Formula & Symmetry & Case & Method & Remark & ε(+2/+1) − E_v [eV] & E_c − ε(+2/+1) [eV] \\
\hline
barium aluminum oxide (Ba3Al4O9) & P-1 & interstitial barium & HSE & further charges may be stable & 4.70 & 0.72 \\